Computed values

Calculations on a pair made of a silicon-on-nitrogen antisite defect and silicon-site hafnium in β-trisilicon tetranitride (charge -2, spin 1/2, on the N site with 3 Si at a mean 1.74 Å, about C1 symmetry, nucleus: N with 3 Si at 1.70 to 1.83 Å, 2.73 Å from the atom with the most spin) with HSE06 yield a net p-electron spin within the atom's projector augmented-wave sphere of 0.015 electrons.
With r2SCAN, we obtain for a Zn atom (bonded to 3 O and 1 H; to 4 O without the defect; 1.84 Å from the defect) at an O vacancy with one H 3.0 Å away (charge -1; as H on metal; the missing O was bonded to 1 Ga and 2 Zn; the metals nearest to the vacant site are Ga at 1.6 Å, Zn at 1.7 Å, Zn at 2.0 Å, Zn at 3.0 Å and Zn at 3.2 Å) in a-InGaZnO (In:Ga:Zn = 5:1:3) (remark: such values missed their lab check; a learned potential made the glass; it may ionize in a larger cell; metals trap two of the electrons, and in HSE06 such forms are almost never as stable as charge +1) a ⁶⁷Zn quadrupolar coupling constant C_Q of 32.7 MHz and an EFG asymmetry parameter η of 0.34.
Calculations on the gas-phase protolysis HfI4 + H2O2 → Hf(OOH)I3 + HI with r2SCAN-D4//ωB97X-D3(BJ) (remark: the same calculation in ωB97M-V missed its lab check on transition metals' reaction enthalpies) yield an enthalpy change from reactants to products at 298 K of -23.3 kJ mol⁻¹.
Calculations on a Hf atom (in a molecule with no bond to the surface; bonded to 4 O) of intact adsorbed Hf(OMe)4 on (101) face of alpha-cristobalite SiO₂ with 2.4 O-bound trimethylsilyl groups and 2.4 OH groups per square nanometre (surface concentration Γ = 0.61 nm⁻²) with HSE06 ΔSCF on r2SCAN+rVV10 geometries (remark: its lab check passed, but had no case like this; one of several forms of this termination; its calibration, in a metal, may not carry over; less sure for a transition metal in a compound) yield a binding energy Eb of the hafnium 4f7/2 level with respect to the vacuum level of the surface without adsorbates (calibrated to one measured line) of 21.19 eV.
With HISS, we obtain for oxygen vacancy (V_O) close to the interface between amorphous La₂O₃ and amorphous SiO₂ (z = 5.8 Å into a-SiO₂ (z = 0 at interface 2), bonding neighbors: 2 Si) (remark: one site in one model; shallow levels aren't counted; includes a wider rearrangement of the stack) a most stable defect charge state with the Fermi energy at the amorphous La₂O₃ valence-band edge of 2 e and a stable charge state with the Fermi level at the conduction band minimum of a-La₂O₃ of 0.00 e.
Calculations on the reaction O-SnMe3* + H2O → O-SnMe2(OH)* + CH4 (co-reactant's ligand exchange; following O-H* + SnMe4 → O-SnMe3* + CH4; the grafted Sn is bonded to one O of the surface) on hydroxyl-covered β-Ga₂O₃(010) surface bearing 5.8 terminal and 5.8 bridging OH groups nm⁻² (1.37 nm² surface cell) with transition-state theory on HSE06-D3(BJ)//r2SCAN+rVV10 (remark: r2SCAN+rVV10 missed its lab check on barriers) yield a base-10 logarithm of the rate constant (s⁻¹) at 300 °C, with the adsorbed state as the initial state of 0.4 and a base-10 logarithm of the rate constant (s⁻¹) at 400 °C, with the adsorbed state as the initial state of 2.1.
Calculations on a pair made of interstitial lithium and a gallium-on-arsenic antisite defect in cubic gallium monoarsenide (lowest-energy configuration for each charge state) with HSE06 (remark: the spin is unsure) yield a ΔV_rel (q = +1, EF = EV) of 16.2 Å³, a relaxation volume (charge state +1, electron reservoir at the CBM) of 34.9 Å³, a minimum dE_f/dε over defect orientations for biaxial tensile strain in the (001) plane, q = +1, EF at the VBM of -101 meV/%, a largest (most positive) strain derivative of the formation energy among defect orientations, (001) biaxial tension, charge state +1, Fermi level at the valence band maximum of -75 meV/%, a strain derivative of the defect formation energy for uniaxial stress along [110] (tensile strain positive), charge state +1, EF at the VBM, minimum over defect orientations of -70 meV/% and a formation energy change per unit tensile strain under [110] uniaxial stress, highest value over orientations, q = +1, EF at the valence band maximum of -3 meV/%.
Calculations on gaseous SbCl3(PH3) (name: trichloro(phosphine)antimony) with binary-encounter-Bethe (BEB) theory on G0W0 levels//ωB97X-D3(BJ) (remark: not checked against measurements) yield an energy of the electron-impact ionisation cross-section maximum of 62 eV.
With RPBE on r2SCAN geometries, we obtain for manganese diffusion by exchange with a vacancy in molybdenum monophosphide (MoP) (space group P6̄m2) (Mo sublattice, paired with V_Mo, rich limits at the elemental references or the onset of spontaneous vacancy formation, other compounds not considered) (remark: the same calculation in r2SCAN missed its lab check; diffusion in real samples may be far faster) an activation energy of diffusion with equilibrium vacancies, Mo-rich of 5.65 eV and an activation energy of diffusion with equilibrium vacancies, P-rich of 4.40 eV.
Calculations on Ir-site S at the [11̄0] symmetric tilt Σ3 (112) grain boundary in CsCl-type IrAl (one impurity atom per 0.88 nm²) with RPBE (remark: not checked against measurements) yield an E_seg at the most stable segregation site, relative to a substitutional site in bulk IrAl (negative if bound) of -0.97 eV.
With r2SCAN, we obtain for silicon-site cobalt in 3C-carborundum (charge state q = 0, spin S = 1/2) (remark: rough, as its spin state depends on the k-points) a nearest-neighbor Co–C distance (3 C atoms) of 1.92 Å and a 4th shortest Co–C interatomic distance of 1.93 Å.
Calculations on Sn interstitial in a-TiO₂ (q = +4, ensemble mean over amorphous models, lowest-energy site in each) with r2SCAN (remark: this method missed its lab check; a learned potential made the glass) yield a nearest-neighbor distance of Sn of 2.00 Å.
Calculations on Al(CH₃)F adsorbed on the Al(CH₃)-precovered (6.9 nm⁻²), Al/Rh-terminated RhAl(110) surface (surface cell area 1.01 nm²) with RPBE//rev-vdW-DF2 (remark: the same calculation in rev-vdW-DF2 missed its lab check on clean surfaces; the layer rearranges into a higher form than its reference, and a lower one may exist; an adsorbed state may be short-lived) yield an energy of formation from Al(s), CH₄(g), HF(g) and H₂(g) of 0.39 eV and an adsorption energy relative to that on the clean surface (positive = destabilized) of 2.23 eV.
Calculations on the reaction Rh(acac)(cod)* → Rh(cod)* + acac* on Rh(111) precovered with 11.4 Al per nm² (1.57 nm² cell, acac: acetylacetonate, cod: 1,5-cyclooctadiene) with harmonic transition-state theory on rev-vdW-DF2 (remark: this method missed its lab check on clean surfaces' barriers; the layer has a lower arrangement that the search missed; the search may have missed a lower arrangement of the layer; may be too fast, as any rise to the separated fragments isn't counted) yield a log10 γ at 300 °C, γ = reaction probability per gas-surface collision of 0.0.
Calculations on a Ga atom (bonded to 5 O; 3.92 Å from the defect) at an O vacancy with one H 2.9 Å away (charge -1; as H on metal; the missing O was bonded to 2 In and 2 Ga; the metals nearest to the vacant site are Zn at 0.9 Å, In at 2.2 Å, In at 2.4 Å, Ga at 2.6 Å and Zn at 3.4 Å) in a-InGaZnO (In:Ga:Zn = 2:3:1) with r2SCAN (remark: such values missed their lab check; a learned potential made the glass; metals trap two of the electrons, and in HSE06 such forms are almost never as stable as charge +1) yield a ⁷¹Ga quadrupole coupling constant (C_Q) of 15.2 MHz and an EFG asymmetry parameter η of 0.25.
Calculations on a Cl atom (bonded to H, and to Al of the surface; donating an H bond to F) of intact adsorbed HCl on AlN(0001) with 0.75 F per top-layer Al atom (surface concentration Γ = 1.00 nm⁻²) with r2SCAN on r2SCAN+rVV10 geometries (remark: the slab has an unscreened polarization field; at best metastable, as a reacted form is lower; a bond of the surface opens) yield a Cl Bader charge (ground state) of -0.55 e, a QTAIM charge of Cl in the presence of the core hole, including the hole's charge of 0.12 e and a ΔN_Bader of the adsorbate (core-hole state minus ground state, overestimates charge transfer) of 0.22.
Calculations on gaseous BHMe2 (name: dimethylborane) with G0W0@ωB97X-D3(BJ)//ωB97X-D3(BJ) (remark: not checked against measurements) yield a binding energy of occupied level 7, counted from the highest, with levels of like energy grouped of 22.3 eV and a binding energy of occupied level 8, counted from the highest, with levels of like energy grouped of 23.2 eV.
Calculations on a 5-atom Rh cluster on the bare IrO₂(110) surface (most stable structure located, not reacted with the substrate) with r2SCAN+rVV10 (remark: this method missed its lab check; may include a change of the surface itself; the thin slab distorts) yield a detachment energy of one atom to an isolated adatom of 1.04 eV.
Calculations on rock salt AlN with C on 2.08% of the anion sites and O on 2.08% of the anion sites (Al₄₈CN₄₆O supercell, cell shape and volume relaxed to zero stress) with HSE06 on r2SCAN+rVV10 geometries (remark: the same calculation in r2SCAN+rVV10 missed its lab check) yield a total energy relative to the wurtzite structure of 286.9 meV per formula unit.
Calculations on Ta on Ag's site at the 1/2⟨110⟩ edge dislocation in Ag (space group Fm-3m) (Burgers vector 1/2⟨110⟩, line along ⟨112⟩, glide plane (111), one defect per 9.9 Å of line) with PBEsol (remark: the same calculation in r2SCAN missed its lab check; only the best place tried, as it's hardly bound or is repelled) yield a dislocation binding energy Eb (Eb > 0 means attraction) of -0.02 eV.
With r2SCAN, we obtain for an O atom (bonded to 2 In and 2 Zn; 2.92 Å from the defect) (the lower in shift of 2 such) at an O vacancy (charge +2; the missing O was bonded to 2 In and 2 Zn; nearest metals Zn at 2.3 Å, Zn at 2.3 Å, In at 2.7 Å, In at 3.0 Å and Zn at 3.0 Å) in a-InZnO (In:Zn = 1:2) (remark: not checked against measurements; a learned potential made the glass; without the cell's charged background, about 0.2 eV higher per unit of positive charge; with the core hole its sign may differ) an initial-state O 1s core-level shift (CLS) from the mean O binding energy in the defect-free film of -0.09 eV and an initial-state oxygen 1s core-electron binding energy minus that of the same atom without the defect of 0.08 eV.
Calculations on the etch step CCl4(g) → CCl3 (on 1 Sr) + Cl (on 2 Sr), where the CCl3 is held only through its Cl, with no bond from its C to the surface (CCl4 breaking its C-Cl bond) on pristine tetragonal SrTiO₃(001) with SrO termination (1.21 nm² surface cell) with r2SCAN+rVV10 (remark: not checked against measurements) yield an E_ads before reaction (negative = bound) of -0.74 eV and a reaction energy ΔE for the same dissociation step (most stable product found relative to the isolated reactants, possibly bonded differently than in the equation) of -0.07 eV.
Calculations on the reaction H(g) + F* → HF(g) (abstraction by a radical) at a surface Ge atom on F-covered Ge(111) (1.25 nm² cell) with HSE06-D3(BJ)//r2SCAN+rVV10 with a CCSD(T) cluster correction (remark: r2SCAN+rVV10 missed its lab check on barriers) yield an activation energy with respect to the adsorbed reactant of 0.59 eV, a transition state energy with respect to the isolated reactants of 0.58 eV, a reverse barrier from the adsorbed products of 2.36 eV and an overall energy barrier including desorption (largest rise from any state to a later one) of 0.59 eV.
With RPBE on r2SCAN geometries, we obtain for nickel-site yttrium in Al₃Ni₂ (space group P3̄m1) (remark: not checked against measurements) a solution energy of Y relative to bulk Y and bulk Ni of 3.06 eV.
Calculations on polar orthorhombic (Pca21) Hf₀.₅Zr₀.₅O₂ with Sc on 12.5% of the cation sites and compensating vacancies on 3.12% of the O sites (on a (001) polar-phase template at +2% epitaxial strain, in its own energetically favored orientation, one Hf₁₄Zr₁₄Sc₄O₆₂ quasirandom configuration) with PBEsol (remark: not checked against measurements) yield an energy difference from the polar Pca2_1 film, E − E_film(Pca2_1) of -13.4 meV per formula unit.
With r2SCAN on HSE06 geometries, we obtain for lanthanum-site nickel in hexagonal lanthanum sesquioxide (charge -2, spin 1/2, about C1 symmetry, nucleus: La with 7 O at 2.37 to 2.74 Å and 1 Ni at 3.00 Å, 3.0 Å from the atom with the most spin) (remark: hardly checked against measurements for such a metal; the isotropic part lacks core polarization) an A_iso(¹³⁹La) of -8.53 MHz and an anisotropic ¹³⁹La hyperfine coupling constant b (A∥ = a + 2b) of -0.88 MHz.
Calculations on a single O adatom on Pt(100) with PBEsol (remark: the same calculation in r2SCAN+rVV10 missed its lab check on barriers) yield a lowest-barrier direction's hop activation energy of 0.284 eV.
With HSE06 on r2SCAN geometries, we obtain for an O atom (bonded to 4 Zn; 3.85 Å from the defect) at interstitial H (charge -1; as a hydroxyl; nearest metals Zn at 2.3 Å, Zn at 2.5 Å, Zn at 2.5 Å, Zn at 2.6 Å and Zn at 2.9 Å) in amorphous In-Ga-Zn oxide (In:Ga:Zn = 1:1:4) (remark: such values missed their lab check; a learned potential made the glass; metals trap two of the electrons, and in HSE06 such forms are almost never as stable as charge +1; includes a lasting rearrangement of the glass) a nuclear quadrupole coupling constant C_Q of ¹⁷O of 2.85 MHz.
With HSE06 on r2SCAN geometries, we obtain for Tl-doped 4H-SiC (P6₃mc, 1.3×10²¹ cm⁻³, 2.78% of Si sites substituted) (ordered neutral h-site dopants, 4 C neighbors, undoped-host lattice (r2SCAN), site sym. 3m, w/o SOC) (remark: not checked against measurements; another form is close in energy, and other methods may prefer it; the valence band edge is ill-defined) a doping-induced shift of the lowest level of the split valence band edge (majority spin) of -0.284 eV, a spectral wt. (lowest VB-edge sublevel, maj. spin) of 39 %, a doping-induced shift of the second-lowest level of the split valence band edge (majority spin) of 0.186 eV and a majority-spin spectral weight of the second-lowest level of the split valence band edge of 56 %.
Calculations on the aqueous reaction HCl + Zn(OH)(SeH)(H2O)2 → ZnCl(OH)(H2O)2 + SeH2 (undissociated molecules at 1 mol/L in pure water, no explicit solvent) with r2SCAN-D4/SMD//B3LYP-D4 (remark: checked against only a few measurements) yield a G(products) − G(reactants) at 25 °C of -41.9 kJ mol⁻¹.
Calculations on interstitial nickel diffusion in sinoite (disilicon dinitride oxide) (path: the lowest for long-range travel along one line, charge +1) with r2SCAN (remark: a rival form or path lies close; the supercell may bias an open shell's anisotropy; not checked against measurements) yield a strain derivative of the migration barrier for biaxial strain in the (001) plane (tensile positive) of -63 meV/% and a dE_m/dε (uniaxial stress ∥ [100], tensile ε > 0) of 7 meV/%.
With RPBE on r2SCAN geometries, we obtain for Ti interstitial in a-Ta₅₀Si₂₀N₃₀ (initial guess: largest voids, structure relaxed, mean across sites) (remark: the same calculation in r2SCAN missed its lab check; a learned potential made the glass; an estimate, as the glass settled further at some sites; other atoms move most in some hops; single hops understate the barrier to diffusion) a solution energy at the transition state of the lowest-barrier hop (bulk Ti reference) of 0.98 eV.